V_O with added H near the a-La₂O₃/a-HfO₂ interface, 0.5 Å deep in a-HfO₂, measured from interface 1 by DFT-r2SCAN (remark: one site in one model; a lower structure may be missing; the passivant doesn't stay bonded at the defect; binding against interstitial H probably comes from the glass's unlike sites, not an attraction; includes a wider rearrangement of the stack; not checked against measurements) => binding energy (positive if bound) relative to interstitial H 3.5 Å into the amorphous HfO2 (Fermi level at mid-gap of amorphous La2O3) 0.72 eV